Simulation summary

1. orthorhombic IrMnPt14 [Amm2]: r²SCAN volume 15.2 Å³ per atom
2. monoclinic FePd13 [C2/m]: r²SCAN volume 15.2 Å³ per atom